Q: What does PBEsol give for LiTiCoGe (lithium titanium cobalt germanide) (F-43m)?
A: The ρ_calc is 6.48 g/cm^3 and the energy above the convex hull of competing phases is -58 meV per atom.

Task: estimate the r2SCAN result for Ta11VN12 (tantalum vanadium nitride) (R32).
Answer: ρ_calc 14.41 g/cm^3, energy above the convex hull of competing phases 30 meV per atom, E_coh 7.56 eV per atom and density of states at the Fermi energy 0.03 per eV per atom

Task: estimate the PBEsol result for MoTe (molybdenum telluride) (P63/m).
Answer: ρ_calc 7.04 g/cm^3, energy above the convex hull of competing phases 18 meV per atom and density of states at the Fermi energy 0.47 per eV per atom

Task: estimate the r2SCAN result for intermetallic NaSr2 (C2/m).
Answer: ρ_calc 2.19 g/cm^3, energy above the convex hull of competing phases 21 meV per atom and density of states at the Fermi energy 0.73 per eV per atom

Q: What does r2SCAN give for intermetallic Ta5W4 (I4/mmm)?
A: The ρ_calc is 17.82 g/cm^3, the energy above the convex hull of competing phases is 8 meV per atom, the E_coh is 8.05 eV per atom and the density of states at the Fermi energy is 0.78 per eV per atom.

Q: What does r2SCAN give for intermetallic La3Pd4Al4 (Immm)?
A: The ρ_calc is 6.94 g/cm^3, the energy above the convex hull of competing phases is -14 meV per atom, the E_coh is 4.74 eV per atom and the density of states at the Fermi energy is 0.44 per eV per atom.

Task: estimate the r2SCAN+rVV10 result for AgHg2InTe4 (silver mercury indium telluride) (I-42m).
Answer: ρ_calc 6.91 g/cm^3, energy above the convex hull of competing phases 1 meV per atom and E_coh 2.41 eV per atom

Q: What does r2SCAN give for Ti3CSb (Cmcm)?
A: The ρ_calc is 6.03 g/cm^3, the energy above the convex hull of competing phases is -25 meV per atom, the E_coh is 5.62 eV per atom and the density of states at the Fermi energy is 0.56 per eV per atom.

Task: estimate the r2SCAN result for CaGeN (P-3m1).
Answer: ρ_calc 3.84 g/cm^3, energy above the convex hull of competing phases 51 meV per atom, E_coh 4.34 eV per atom and density of states at the Fermi energy 0.01 per eV per atom

Task: estimate the r2SCANh result for In26CN27 (F-43m).
Answer: ρ_calc 6.92 g/cm^3 and energy above the convex hull of competing phases 107 meV per atom

Q: What does r2SCAN-L give for intermetallic PaCu2Ga2 (P4/nmm)?
A: The ρ_calc is 9.80 g/cm^3 and the density of states at the Fermi energy is 0.65 per eV per atom.

Task: estimate the r2SCAN result for Ni5ZrO4(BO3)2 (Pmc21).
Answer: ρ_calc 5.33 g/cm^3, energy above the convex hull of competing phases 48 meV per atom and E_coh 5.82 eV per atom